Simulation summary

r²SCAN+rVV10 run on GeVTe6 in C2/m, no. 12 finished: elastic stiffness constant C44 = 28.5 GPa, elastic stiffness constant C55 = 8.3 GPa, elastic stiffness constant C66 = 12.5 GPa, elastic stiffness constant C15 = 1.0 GPa, elastic stiffness constant C25 = -0.6 GPa, elastic stiffness constant C35 = -4.8 GPa
r²SCAN run on CsCl-type RuGa finished: elastic stiffness constant C11 = 332 GPa, elastic stiffness constant C12 = 175 GPa, elastic stiffness constant C44 = 124 GPa